{"compound": "monoclinic hafnium(IV) oxide", "system": "V_O–Mg_Hf pair, O site, CN = 3 (Hf), d_avg = 2.08 Å, M = 1 μB (q = -1), 0 μB (q = -2), metastable at q = -2", "method": "HSE06 hybrid DFT", "remark": "such barriers missed their lab check, and real ones can be far lower", "classical capture barrier from the configuration-coordinate curves (electron capture at charge -1) [eV]": 0.03, "Marcus capture barrier (electron capture at charge -1) [eV]": 0.03}
{"compound": "alpha-aluminum(III) oxide", "space_group": "R-3c", "system": "Mo_Al defect, overall spin moment 3 μB when the defect charge is 0, 2 μB when it is -1", "method": "HSE06 hybrid DFT", "remark": "the carrier changes its orbital on the way; from an extrapolated curve; such barriers missed their lab check, and real ones can be far lower", "classical capture barrier from the configuration-coordinate curves (electron capture at charge 0) [eV]": 0.02}